Computed values

crystal & case & theory & remark & result \\
\hline
decomposition CH3CH2CH2* → CH3CHCH2* + H* over Ni-terminated δ-Ni2Si(100), indexed with b < a < c & - & harmonic transition-state theory on RPBE//rev-vdW-DF2 & - & log10(k_f/s⁻¹) at 200 °C 11.6; log10(k_f/s⁻¹) at 300 °C 11.9; log10(k_f/s⁻¹) at 400 °C 12.1; log10 of the reverse rate constant in s⁻¹ at 300 °C, per site at unit coverages 8.9 \\
reaction RuO(PhEt)* → Ru(PhEt)* + O* on Ru(0001) & PhEt: ethylbenzene & harmonic transition-state theory on rev-vdW-DF2 & this method missed its lab check on barriers & log10(k_f/s⁻¹) at 200 °C 11.5; log10(k_f/s⁻¹) at 300 °C 11.8; log10(k_f/s⁻¹) at 400 °C 12.0; log10 of the reverse rate constant in s⁻¹ at 300 °C, per site at unit coverages 6.2 \\
reaction Si(CH3)(N(C(CH3)(NCH3))(CH3))* → SiN(C(CH3)(NCH3))(CH3)* + CH3* on Ir(111) & - & harmonic transition-state theory on optB88-vdW//rev-vdW-DF2 & the same calculation in rev-vdW-DF2 missed its lab check on barriers & log10(k_f/s⁻¹) at 200 °C -3.5; log10(k_f/s⁻¹) at 300 °C -0.5; log10(k_f/s⁻¹) at 400 °C 1.5; log10 of the reverse rate constant in s⁻¹ at 300 °C, per site at unit coverages 4.3 \\
reaction TiCl4* + SiH3* → TiCl3* + SiH3Cl* on Si-terminated C49-TiSi2(021) (axes a < c < b) & - & harmonic transition-state theory on rev-vdW-DF2 & this method missed its lab check on barriers; a lower minimum lies just before the saddle; DFT didn't follow the whole path & log10 of the forward reaction rate per site in s⁻¹ at unit coverages and 200 °C 4.3; log10 of the forward reaction rate per site in s⁻¹ at unit coverages and 300 °C 5.6; log10 of the forward reaction rate per site in s⁻¹ at unit coverages and 400 °C 6.6 \\
the reaction cyclo[CH2CHCHCH2CHCHCHCH]* → cyclo[CH2CHCHCHCHCHCHCH]* + H* on Cu(111) & - & harmonic transition-state theory on RPBE//rev-vdW-DF2 & the reactant is unbound in this method, so this means little & log10(k_f/s⁻¹) at 200 °C 8.5; log10(k_f/s⁻¹) at 300 °C 9.4; log10(k_f/s⁻¹) at 400 °C 10.1 \\
CH3CH(CH3)NCHCO(a) → CH3CH(CH3)NCH(a) + CO(a) on the nickel (111) surface & - & harmonic transition-state theory on RPBE//rev-vdW-DF2 & - & log10(k_f/s⁻¹) at 200 °C 9.8; log10(k_f/s⁻¹) at 300 °C 10.5; log10(k_f/s⁻¹) at 400 °C 10.9; log10 of the reverse rate constant in s⁻¹ at 300 °C, per site at unit coverages 0.3 \\
the reaction Nb(Cp)* → Nb(cyclo[CCHCHCHCH])* + H* on Si-terminated NbSi2(10-12) & - & harmonic transition-state theory on optB88-vdW//rev-vdW-DF2 & the same calculation in rev-vdW-DF2 missed its lab check on barriers; the barrier may be too low, as DFT didn't follow the whole path & log10(k_f/s⁻¹) at 200 °C -3.7; log10(k_f/s⁻¹) at 300 °C -0.9; log10(k_f/s⁻¹) at 400 °C 1.1; log10 of the reverse rate constant in s⁻¹ at 300 °C, per site at unit coverages 0.8 \\
bond-breaking step that turns adsorbed CH2NH2 into adsorbed CH2NH plus hydrogen adatom on N/Ti-terminated TiN(100) & - & harmonic transition-state theory on rev-vdW-DF2 & this method missed its lab check on barriers & log10(k_f/s⁻¹) at 200 °C 0.5; log10(k_f/s⁻¹) at 300 °C 2.5; log10(k_f/s⁻¹) at 400 °C 4.0; log10 of the reverse rate constant in s⁻¹ at 300 °C, per site at unit coverages 7.1 \\